DFT results

Al2PAs in R3m, (11-20) surface, 7.9 Å film by r²SCAN -> ionization energy 5.84 eV
MgInAlO4 in R3m, (11-20)-oriented surface, 8.2 Å thick film by PBE -> ionization energy 5.84 eV
MnPtS4 in P2/m, two-dimensional (2D) nanosheet, thickness of 2 layers by r²SCAN -> ionization energy 5.97 eV
Ga2AlP2As in P3m1, (11-20)-oriented surface, 3.9 Å thick film by RPBE -> ionization energy 5.41 eV
3C-carborundum in F-43m, (110)-oriented surface, film thickness: 9.3 Å, termination: H by HSE06@PBE -> ionization energy 5.69 eV
Ga3Sc2AlN6 in P31m, (10-10)-oriented surface, 9.9 Å thick film by PBEsol -> ionization energy 4.25 eV
CaCuP in P63/mmc, (11-20)-oriented surface, 6.1 Å thick film by revPBE+D3(BJ) -> ionization energy 4.02 eV
Mo3SeS2Te3, two-dimensional (2D) nanosheet by PBE (remark: doubtful) -> ionization energy 5.41 eV
K2O (potassium monoxide) in P-3, (0001)-oriented surface, 9.1 Å thick film by PBE+D3(BJ) -> ionization energy 1.64 eV
Si (elemental silicon), (110)-oriented surface, film thickness: 3.8 Å, termination: H by PBEsol -> ionization energy 5.08 eV
GaN (gallium(III) nitride), (10-10)-oriented surface, 13.8 Å thick film by PBEsol -> ionization energy 5.75 eV [experiment: GaN (P63mc): ionisation energy 7.5 eV (p-type; sum of electron affinity and band gap)]
ordered Hf0.75Ti0.25Se2, two-dimensional (2D) nanosheet by HSE06 -> ionization energy 5.93 eV